## NaLaP₂Se₆ (space group P-1)
r²SCAN+rVV10 results
La NQCC (absolute value): 15.4 MHz
max. NQR freq. (La): 3.04 MHz

## Ca2ScNbO6 (space group C2/m)
DFT (r2SCAN) results
elastic stiffness constant C46: -0.8 GPa

## Y₂Pd₅Sn₂ (space group P4/mmm)
DFT (r2SCAN) results
yttrium 4d density of states at the Fermi energy per eV per yttrium atom: 0.52
palladium 4d density of states at the Fermi energy per eV per palladium atom: 0.20
tin 5s density of states at the Fermi energy per eV per tin atom: 0.022
tin 5p density of states at the Fermi energy per eV per tin atom: 0.47

## Na₂PaIrO₆ (space group C2/m), Mössbauer signal from 193Ir nuclei
DFT (r2SCAN) results
δ(Ir) relative to metallic Ir: -0.12 mm/s

## niobium diselenide (NbSe₂) (space group P-6m2)
r²SCAN+rVV10 results
closest Nb–Se contact distance: 2.61 Å

## Gd3Ni6Si2 (space group Im-3m)
DFT (r2SCAN) results
bulk modulus B_0: 122 GPa

## Ca4PtAg3 (space group P4/mmm)
DFT (r2SCAN) results
maximum ρλ over the transport axes: 12.4 ×10⁻¹⁶ Ω m²

## ordered Ba₀.₅Ca₀.₅Ge (space group Pnma)
DFT (r2SCAN) results
ε_2 at 0.5 eV excluding the intraband (Drude) term: 14
ε_2 at 0.75 eV excluding the intraband (Drude) term: 18
ε_2 at 1 eV excluding the intraband (Drude) term: 9.9
ε_2 at 1.25 eV excluding the intraband (Drude) term: 8.4
ε_2 at 1.5 eV excluding the intraband (Drude) term: 6.5
ε_2 at 2 eV excluding the intraband (Drude) term: 12